Na1 Sb1 Se1 Te1 (11-20) surface (R3m), 6.3 Å slab by HSE06@PBE → calculated band-gap energy 1.1 eV